Li6UO6 [R-3m] was studied in DFT (r2SCAN), where its κL along the highest-κ direction at 300 K (r2SCAN, BTE) equals 10.88 W m-1 K-1.

Lu2Se2S [Immm] was studied in r2SCAN+rVV10, where its κL along the highest-κ direction at 300 K (r2SCAN, BTE) equals 10.99 W m-1 K-1.

BaCu2Te2 [Pnma] was studied in r2SCAN+rVV10, where its κL along the highest-κ direction at 300 K (r2SCAN, BTE) equals 0.61 W m-1 K-1.

Within r2SCAN+rVV10, PbSnTe2 [R-3m] is found to have a κL along the highest-κ direction at 300 K (r2SCAN, BTE) of 1.15 W m-1 K-1.

Y3GaTe2 [C2/m] (temperature: 300, grain: 20) was studied in DFT (r2SCAN) (remark: without scattering by electrons; metallic, and in good metals electrons carry most of the heat; the lattice part leaves out scattering by electrons, so may be too high), where its κL along the highest-κ direction at 300 K (r2SCAN, BTE) equals 9.87 W m-1 K-1, its κL (avg., isotopically pure, 300 K, r2SCAN-BTE) equals 9.50 W m-1 K-1, its BTE-calculated LTC along the a axis at 300 K using r2SCAN equals 9.86 W m-1 K-1, its BTE-calculated b-direction phonon thermal conductivity κph at 300 K in r2SCAN equals 8.69 W m-1 K-1 and its c-axis lattice thermal conductivity at 300 K from the Boltzmann transport equation with r2SCAN equals 9.30 W m-1 K-1.

ScInTe3 [R3m] (temperature: 300) was studied in r2SCAN+rVV10, where its κL along the highest-κ direction at 300 K (r2SCAN, BTE) equals 5.59 W m-1 K-1, its κL (avg., isotopically pure, 300 K, r2SCAN-BTE) equals 4.22 W m-1 K-1, its four-phonon contribution to the total scattering rate of heat-carrying phonons at 300 K (BTE, r2SCAN) equals 11.5 %, its Λ at κ_cum/κL = 0.5 (r2SCAN phonon BTE, 300 K) equals 39.2 nm, its BTE-calculated LTC along the a axis at 300 K using r2SCAN equals 5.59 W m-1 K-1 and its BTE-calculated b-direction phonon thermal conductivity κph at 300 K in r2SCAN equals 5.59 W m-1 K-1.

Within DFT (r2SCAN), CdCN2 [R-3m] is found to have a κL along the highest-κ direction at 300 K (r2SCAN, BTE) of 9.33 W m-1 K-1.

Within r2SCAN+rVV10, Ba2Ca2P2O [I4/mmm] is found to have a κL along the highest-κ direction at 300 K (r2SCAN, BTE) of 5.30 W m-1 K-1.

Within DFT (r2SCAN), MgZnS2 [I-42d] (temperature: 300, grain: 20) is found to have a κL along the highest-κ direction at 300 K (r2SCAN, BTE) of 15.48 W m-1 K-1, a κL (avg., isotopically pure, 300 K, r2SCAN-BTE) of 15.28 W m-1 K-1, a four-phonon contribution to the total scattering rate of heat-carrying phonons at 300 K (BTE, r2SCAN) of 8.2 %, a Λ at κ_cum/κL = 0.5 (r2SCAN phonon BTE, 300 K) of 216.4 nm, a BTE-calculated LTC along the a axis at 300 K using r2SCAN of 14.45 W m-1 K-1 and a BTE-calculated b-direction phonon thermal conductivity κph at 300 K in r2SCAN of 14.45 W m-1 K-1.

Within r2SCAN+rVV10, Mg3Te2Se [Cmc21] (temperature: 300) is found to have a κL along the highest-κ direction at 300 K (r2SCAN, BTE) of 8.78 W m-1 K-1, a κL (avg., isotopically pure, 300 K, r2SCAN-BTE) of 7.97 W m-1 K-1, a four-phonon contribution to the total scattering rate of heat-carrying phonons at 300 K (BTE, r2SCAN) of 15.5 %, a Λ at κ_cum/κL = 0.5 (r2SCAN phonon BTE, 300 K) of 99.1 nm, a BTE-calculated LTC along the a axis at 300 K using r2SCAN of 6.97 W m-1 K-1 and a BTE-calculated b-direction phonon thermal conductivity κph at 300 K in r2SCAN of 7.27 W m-1 K-1.

Bi2Al4O9 [Pbam] was studied in DFT (r2SCAN), where its κL along the highest-κ direction at 300 K (r2SCAN, BTE) equals 9.48 W m-1 K-1.

Within DFT (r2SCAN), pyrochlore Y2Pt2O7 is found to have a κL along the highest-κ direction at 300 K (r2SCAN, BTE) of 21.02 W m-1 K-1.

Within DFT (r2SCAN), Al2SiSe [I-42d] is found to have a κL along the highest-κ direction at 300 K (r2SCAN, BTE) of 18.44 W m-1 K-1.

Within DFT (r2SCAN), TaRuSb [F-43m] is found to have a κL along the highest-κ direction at 300 K (r2SCAN, BTE) of 22.43 W m-1 K-1.

Within DFT (r2SCAN), 2H-silver cobalt oxide is found to have a κL along the highest-κ direction at 300 K (r2SCAN, BTE) of 93.09 W m-1 K-1 and a r2SCAN isotope effect P = (κ_pure − κ_nat)/κ_nat on the lattice thermal conductivity at 300 K of 1.6 %.

Within DFT (r2SCAN), SrSc2O4 (strontium scandate) [Pnma] is found to have a κL along the highest-κ direction at 300 K (r2SCAN, BTE) of 11.10 W m-1 K-1.